With r²SCAN, we obtain for Al₆Pd₄Ca (P6̄m2) an electric field gradient V_zz at Ca of -1.53 ×10²¹ V/m², a (V_xx − V_yy)/V_zz at the Ca site of 0.00, an unsigned quadrupole coupling constant (QCC) of Ca of 1.51 MHz and a highest Ca NQR frequency of 0.324 MHz.